DFT results

Compound; System; Theory; Remark; Thermochemical threshold at 0 K [eV]
gas-phase dissociative ionization e⁻ + ZnCl2(NHMe2) → ZnCl(NHMe2) + Cl⁺ + 2 e⁻; -; r2SCAN-D4//ωB97X-D3(BJ); not checked against measurements; 17.66
gas-phase dissociative electron attachment e⁻ + In(NMe3) → In⁻ + NMe3; -; B2GP-PLYP-D3(BJ)//ωB97X-D3(BJ); "not checked against measurements; an atom's spin-orbit lowering may be too small"; 0.23
gas-phase DEA pathway from In(SiH3)3 to the fragment anion SiH3⁻ and its neutral counterpart In(SiH3)2; -; B2GP-PLYP-D3(BJ)//ωB97X-D3(BJ); not checked against measurements; 1.34
gas-phase ion-pair formation e⁻ + InMe(OMe) → In(OMe)⁺ + CH3⁻ + e⁻; -; B2GP-PLYP-D3(BJ)//ωB97X-D3(BJ); not checked against measurements; 8.93
gas-phase dissociative electron attachment e⁻ + BMe2I → BMe2 + I⁻; -; PBE0-D3(BJ)//ωB97X-D3(BJ); not checked against measurements; 0.72
the gas-phase ion-pair formation e⁻ + WOBr2 → WBr2⁺ + O⁻ + e⁻; -; B2GP-PLYP-D3(BJ)//ωB97X-D3(BJ); "not checked against measurements; a ground state's spin is unsure"; 14.28
F atom elimination from ClF5 upon gas-phase electron capture to leave the ClF4⁻ anion; -; CCSD(T)//ωB97X-D3(BJ); not checked against measurements; -3.70
gas-phase dissociative ionization e⁻ + ZrCl2(OEt) → ZrCl(OEt)⁺ + Cl + 2 e⁻; -; CCSD(T)//ωB97X-D3(BJ); not checked against measurements; 11.78
formation of the SiCl2I⁺/H⁻ ion pair in electron collisions with free SiHCl2I molecules; -; PBE0-D3(BJ)//ωB97X-D3(BJ); not checked against measurements; 10.65
gas-phase dissociative electron attachment e⁻ + iPrNH2 → (CH3)2CNH2⁻ + H; parent molecule: isopropylamine; r2SCAN-D4//ωB97X-D3(BJ); not checked against measurements; 3.94
ionizing electron–Ga(OAc)3 collision in the gas phase that yields the Ga(OAc)2 cation, a neutral OAc fragment and 2 free electrons; -; B2GP-PLYP-D3(BJ)//ωB97X-D3(BJ); not checked against measurements; 11.05
gas-phase reaction e + WSCl3 → WSCl2 + Cl⁺ + 2e; -; PBE0-D3(BJ)//ωB97X-D3(BJ); "not checked against measurements; a ground state's spin is unsure"; 16.80